When Ge₆Si₅C in P3m1 is calculated with GFN1-xTB (tight binding), the volume is 21.2 Å³ per atom.